DFT results

When Bi2O2S (Pnnm) is calculated with G₀W₀@r2SCAN (with r2SCAN's spin-orbit coupling added), the theoretical ΔEg (direct minus fundamental, SOC-corrected G0W0) is 0.39 eV. When P4Sc3Th (Cmmm, #65) is calculated with r2SCAN+rVV10, the enthalpy of formation is -1.68 eV atom⁻¹. When the (10-14) surface of UTaC2 (R-3m) is calculated with r²SCAN, the work function is 2.89 eV. We ran r²SCAN on roterbärite (BiCuPdSe3) and found that its bulk modulus K is 47 GPa.